According to HSE06 hybrid DFT, the neutral Cd vacancy (V_Cd) (site 4 of 4) in Cd4Hg2Se5Te [Cm, No. 8] (supercell of 36 atoms) has a computed largest energy gap near the Fermi level of 0.912 eV and a computed E_LUMO − E_HOMO of 0.000 eV.
According to HSE06 hybrid DFT, ordered In0.125Ga0.875P0.25As0.75 [P1, No. 1] has a computed largest energy gap near the Fermi level of 1.219 eV and a computed E_LUMO − E_HOMO of 1.219 eV.
Experiment gives undoped Al2O3 (phase not stated) a band gap of 9.0 eV (approximate). At the N12-SX level, Co on the Al site (Co_Al) in Rh2O3(II)-type alumina (site fraction 1/16) shows a computed largest energy gap near the Fermi level of 5.286 eV and a computed E_LUMO − E_HOMO of 5.286 eV.
At the PBEsol+SOC level, a neutral He interstitial in Yb2RuH6 [Fm-3m] (36-atom cell) (remark: 4f levels left out) shows a computed largest energy gap near the Fermi level of 2.377 eV and a computed E_LUMO − E_HOMO of 2.377 eV.